Computed values

ordered HgGa0.5Al0.5 in #12; r2SCAN+SOC; N(E) within ~0.2 eV of E_F 0.358 states/eV per atom
MgGeZn3O5 in #44; PBEsol; N(E) within ~0.2 eV of E_F 0.069 states/eV per atom
HfTiSe2Te2 in P3m1, +1% biaxial strain in the (0001) plane; r2SCAN+rVV10; N(E) within ~0.2 eV of E_F 0.255 states/eV per atom; strain energy 1.762 meV per atom; mean biaxial stress (tension positive) 1.094 GPa
VSi2 in Fddd, -1.5% biaxial strain in the (100) plane; vdW-DF2; N(E) within ~0.2 eV of E_F 0.521 states/eV per atom; strain energy 6.725 meV per atom; mean biaxial stress (tension positive) -5.222 GPa
SnWV6 in #200, lattice fixed to that of V6WGe; r2SCAN; N(E) within ~0.2 eV of E_F 0.729 states/eV per atom
GaZn2Ti3 in #123, +0.75% biaxial strain parallel to (001); r2SCAN+SOC; N(E) within ~0.2 eV of E_F 0.905 states/eV per atom; strain energy 0.697 meV per atom; mean biaxial stress (tension positive) 0.828 GPa
Ag3SeF2 in #71; PBEsol; N(E) within ~0.2 eV of E_F 0.235 states/eV per atom; arithmetic mean of the Voigt and Reuss shear moduli 5.95 GPa; polycrystalline Young's modulus (Hill) 17.35 GPa; polycrystalline Poisson's ratio ν (Hill average) 0.458; aggregate compressional wave velocity V_P 3.195 km/s; speed of sound (shear waves, polycrystal) 0.893 km/s
Mo2W2Nb3 in #166; SG4; N(E) within ~0.2 eV of E_F 0.524 states/eV per atom
GaPdMg5 in #123; PBEsol; N(E) within ~0.2 eV of E_F 0.326 states/eV per atom
CuAuYMg in #216; TM; N(E) within ~0.2 eV of E_F 0.644 states/eV per atom; mean Fermi speed 5.596 10⁵ m/s
Pt2Mo-type VNi2 in Immm; r2SCAN; N(E) within ~0.2 eV of E_F 0.819 states/eV per atom; mean Fermi speed 3.619 10⁵ m/s
indium monosulfide in #216; rev-vdW-DF2; N(E) within ~0.2 eV of E_F 0.591 states/eV per atom; mean Fermi speed 4.572 10⁵ m/s; energy relative to the R-3m phase 274.4 meV per atom
BiLa2O2 in #139, -1.6% biaxial strain parallel to (001); revTPSS; N(E) within ~0.2 eV of E_F 0.149 states/eV per atom
PdNiGe in P4/nmm, +1.5% biaxial strain in the (110) plane, other dimensions held; r2SCAN+rVV10; N(E) within ~0.2 eV of E_F 0.173 states/eV per atom
AlB3N3As in #160; HISS+SOC; N(E) within ~0.2 eV of E_F 0.077 states/eV per atom
Ti2Hf2N3 in #44; r2SCAN+SOC (remark: doubtful: the average over energy may be far from the value at the Fermi level itself, and can even change the other way); N(E) within ~0.2 eV of E_F 0.400 states/eV per atom
Pd4HfMg3 in #123; mBEEF; N(E) within ~0.2 eV of E_F 0.436 states/eV per atom
Pt2ZnGa2 in P-3m1; r2SCAN; N(E) within ~0.2 eV of E_F 0.270 states/eV per atom; direction-averaged ω_p 6.625 eV; intraband plasma energy for polarisation parallel to the basal plane 7.001 eV; unscreened plasma frequency along c 5.799 eV; directionally averaged resistivity–mean free path product 11.40 10⁻¹⁶ Ω m²; basal-plane resistivity scaling figure of merit (ρ_0λ) 10.30 10⁻¹⁶ Ω m²
In2Co3Ge2 in #71; HSE06; N(E) within ~0.2 eV of E_F 0.249 states/eV per atom
Zr2Ge in #140; HISS; N(E) within ~0.2 eV of E_F 0.385 states/eV per atom; arithmetic mean of the Voigt and Reuss shear moduli 105.0 GPa; polycrystalline Young's modulus (Hill) 250.7 GPa; c11 266.9 GPa; c12 70.79 GPa; c13 70.21 GPa
CaMg4Ge3 in P4/mmm; PBEsol; N(E) within ~0.2 eV of E_F 0.228 states/eV per atom; arithmetic mean of the Voigt and Reuss shear moduli 31.40 GPa; polycrystalline Young's modulus (Hill) 78.56 GPa; c11 104.6 GPa; c12 19.42 GPa; c13 29.07 GPa
RhPt3 in #194; r2SCAN+SOC; N(E) within ~0.2 eV of E_F 1.712 states/eV per atom
Au2InBS4 in I-4; LDA; N(E) within ~0.2 eV of E_F 0.070 states/eV per atom
Cu2AgPt in #225; r2SCAN; N(E) within ~0.2 eV of E_F 0.278 states/eV per atom; mean Fermi speed 8.563 10⁵ m/s
fluorite-type platinum dialuminide in #225, under uniaxial strain of +2.4% in the [111] direction, other dimensions fixed; HSE06; N(E) within ~0.2 eV of E_F 0.341 states/eV per atom; mean Fermi speed 11.61 10⁵ m/s; strain energy 7.200 meV per atom; σ (uniaxial, tension positive) 5.074 GPa
ZrHf3C2N2 in #187; vdW-DF-cx; N(E) within ~0.2 eV of E_F 0.238 states/eV per atom
Zr4PtCu in Cmmm; r2SCAN; N(E) within ~0.2 eV of E_F 0.704 states/eV per atom
Ti3TaCN3 in #187; PBEsol (remark: doubtful); N(E) within ~0.2 eV of E_F 0.482 states/eV per atom
SrMgPdGe2 in I-4m2; mBEEF; N(E) within ~0.2 eV of E_F 0.334 states/eV per atom
MgCu5 in P6/mmm; mBEEF; N(E) within ~0.2 eV of E_F 0.312 states/eV per atom
SnGaAu in #216; SCAN; N(E) within ~0.2 eV of E_F 0.284 states/eV per atom; mean Fermi speed 11.47 10⁵ m/s
lanthanum monogermanide in #62; HISS; N(E) within ~0.2 eV of E_F 0.616 states/eV per atom